Formula & System & Theory & Remark & H–Ge distance for the bond formed in the reaction, in the product [Å] & Si–Ge distance for the bond formed in the reaction, in the product [Å] \\
\hline
otherwise clean Si(001)-2×1, with its top layer of Ge & reaction SiH3* → SiH2* + H* (decomposition of an adsorbed fragment; the group's H moves to a surface Ge atom that is three or more bonds from its site, and its Si atom bonds to a surface Ge atom that is two bonds from its site) at the two atoms of one dimer (Ge-SiH3 and Ge-H), 2.36 nm² cell & r2SCAN+rVV10 & a state with two lone dangling bonds may have a lower, spin-polarized form & 1.54 & 2.45 \\